Computed values

Calculations on NaBOTe (Cmc21) with r2SCAN+rVV10 yield a density of 3.30 g/cm³, an energy above competing phases of 185 meV/atom and a cohesive energy of 4.52 eV/atom.